Calculated properties

| Compound | Space group | System | Theory | Remark | Result | expt. |
|---|---|---|---|---|---|---|
| Na2MgSnSe4 | I-4 | pressurized to 2 GPa | hybrid DFT (HSE06) | - | calculated band gap 2.57 eV | - |
| KMg4Sb3 | R-3m | +2% biaxial strain in the (0001) plane | DFT (PBEsol) | - | ΔE vs. the undeformed cell 5.896 meV atom⁻¹; average in-plane stress (tensile positive) 1.525 GPa | - |
| Sb2Se2Te | R-3m | ε_[11-20] = -1%, uniaxial | rVV10 | - | lowest ω_opt(Γ) (< 0 if imaginary) 41.55 cm^-1 | - |
| KGaSi | P-6m2 | - | DFT (r2SCAN) | - | volume per atom 27.0 Å³/atom | - |
| Pb5STe4 | R3m | - | DFT (r2SCAN) | - | reciprocal of the direction-averaged inverse hole effective mass 0.800 m_0 | - |
| LaEr2NC2 | P-3m1 | - | hybrid DFT (HSE06) | - | net magnetization 1.33 μB/atom | - |
| Mg2Hg2Se3Te | R3m | ε_biax = -2% in the (11-20) plane | r2SCANh | - | volume per atom 28.7 Å³/atom | - |
| TiSi4C5 | P3m1 | - | SevenNet-0 (machine-learned potential) | - | formation energy per atom -0.27 eV/atom | - |
| TiBiTe2 | P-6m2 | - | rSCAN | - | net magnetization 0.20 μB/atom | - |
| Ir4Sb4TeSe3 | R3 | - | DFT (PBEsol) | - | volume per atom 20.3 Å³/atom | - |
| LuMoN3 | Ama2 | - | DFT (PBEsol) | - | effective mass of electrons 1.00 m_0 | - |
| corundum-type V2O3 | R-3c | - | BLYP | - | density of states within about 0.4 eV of the Fermi energy 0.765 states/eV per atom; spin polarization near the Fermi level 72.91 %; largest on-site spin moment 1.878 μ_B | ordered moment 1.2 μB (for V) |
| Zr2TaC3 | P-3m1 | - | DFT (LDA) | - | density of states within about 0.2 eV of the Fermi energy 0.255 states/eV per atom | - |
| V2Te | P4/nmm | - | r2SCAN+D3(BJ) | - | lowest ω_opt(Γ) (< 0 if imaginary) 24.07 cm^-1 | - |
| LaCu2ZnHg | F222 | - | hybrid DFT (HSE06) | - | calculated band gap 0.00 eV | - |
| cubic antiperovskite Sr3GeO | Pm-3m | - | DFT (PBEsol) | without LO-TO splitting | ω_max(Γ) 278 cm^-1 | - |
| BaAg2HfSe3S | P1 | - | DFT (PBEsol) | - | average distance between S and its 2 nearest neighbours 2.398 angstrom | - |
| MgCd3S2Se2 | R3m | - | r2SCAN+rVV10 | - | calculated lowest direct bandgap 1.339 eV | - |
| TaW | Cmmm | - | DFT (PBEsol) | - | volume per atom 16.5 Å³/atom | - |
| Cs2KOI | P4/mmm | - | hybrid DFT (HSE06) | - | calculated band gap 1.58 eV | - |
| ZrN2O6F2 | P-3m1 | - | HSE06+D3 | - | calculated lowest direct bandgap 4.609 eV | - |
| Ba4PbTeSe4 | I4/m | - | optB86b-vdW | - | calculated lowest direct bandgap 1.927 eV | - |
| SrCaBi2O6 | R3 | - | r2SCAN+D3(BJ)-ATM | - | calculated band gap 2.49 eV | - |
| Mg2CdTe3 | Cc | - | DFT (PBEsol) | - | static relative permittivity 8.9 | - |